First-principles data

Compound & System & Method & Remark & Removal energy of the most easily removed site found, with surface species providing any ligands [eV] \\
\hline
initially clean Si(100)-p(2×2) with buckled dimers after adsorption of 5.1 Cl atoms per nm² & removal of one surface atom as SiCl(g), 1.18 nm² cell & rev-vdW-DF2//r2SCAN+rVV10 & not checked against measurements; an upper bound & 5.60 \\